Computed values

We ran DFT (PBEsol) on CeOTe in F-43m (remark: doubtful) and found that its average electron effective mass is 4.67 mₑ.
We ran PBE+D3(BJ) on Al4TeSe2S in P3m1 and found that its C13 is 9.98 GPa, its C33 is 34.84 GPa, its C44 is 9.00 GPa and its Hill-averaged Poisson ratio is 0.247.
When Al2B2N3As in Pmm2 is calculated with HSE06@PBE, the theoretical min. direct gap is 2.039 eV.
We ran rev-vdW-DF2 on BN in P-6m2 (+2.25% [1-100]/[0001] shear strain) and found that its energy difference ΔE with respect to the unstrained lattice is 0.086 meV/atom and its shear stress τ is 0.139 GPa.
When In4Te2SeS in P3m1 is calculated with SevenNet-l3i5+D3(BJ) (machine-learned potential), the lowest zone-center optical phonon frequency (negative if imaginary) is 16.40 cm^-1.
We ran DFT (r2SCAN) on CaGa2As2 in R-3m and found that its theoretical energy gap is 0.19 eV.
When Lu2GaScO6 in P4/mmm (at p = 10 GPa) is calculated with hybrid DFT (HSE06), the theoretical min. direct gap is 4.198 eV.
We ran SCAN on WReO6 in P4/mmm (using the WMoO6 cell parameters) and found that its electronic density of states at the Fermi level N(EF) is 0.161 states/eV per atom.
When InAlPBi in P3m1 is calculated with MACE-MPA-0 (machine-learned potential), the C11 is 45.84 GPa, the C12 is 40.38 GPa, the C13 is 47.31 GPa, the C33 is 75.23 GPa and the C44 is 6.65 GPa.
When Cs4Au6S5 in P31m ((0001) biaxial strain, ε = +1.5%) is calculated with DFT (PBEsol), the strain perpendicular to the (0001) plane is -2.075 %.
We ran DFT (PBEsol) on In4P2AsSb in P-42m and found that its theoretical energy gap is 0.00 eV.
We ran AM05 on rock-salt HfC ((110) in-plane biaxial strain of +3%, no out-of-plane cell relaxation) and found that its density of states within about 0.2 eV of the Fermi energy is 0.148 states/eV per atom.